Calculated properties

| formula | space group | functional | result |
|---|---|---|---|
| ThCu2Si2 | I4/mmm | r2SCAN | plasma energy 3.7 eV; root mean square Fermi speed 0.57 ×10⁶ m/s; coupling weighted logarithmic mean phonon energy 16 meV; coupling weighted root mean square phonon energy 23 meV; lambda times mean square phonon energy 160 meV²; phonon energy below which half of lambda lies 13 meV |
| SrMg2Cu2Ge2 | R-3m | r2SCAN | plasma energy 3.7 eV; root mean square Fermi speed 0.68 ×10⁶ m/s; states of both spins at Fermi level 0.22 per eV per atom; electron phonon coupling lambda 0.23; transport electron phonon coupling 0.22; phonon energy below which half of the transport coupling lies 15 meV |